According to DD-r2SCAN, Zn on Si's site in 3C-SiC (space group F-43m) (net spin 1 μB at charge -1 and 0 μB at charge -2) has a transition level ε(-1/-2) measured from the VBM of 1.50 eV and a transition level ε(-1/-2) measured down from the CBM of 1.11 eV.
At the DFT-HSE06 level, Ti on Hf's site next to interstitial N in monoclinic HfO2 (space group P21/c) (net spin 1 μB at charge +2 and 0 μB at charge +1) shows a transition level ε(+2/+1) measured from the VBM of 1.91 eV and a transition level ε(+2/+1) measured down from the CBM of 3.81 eV.